Computed values

N12 predicts that a (0001) film of Fe2Co3 (about 8 Å thick ({111} on the underlying cubic axes)) has a work function of 4.04 eV.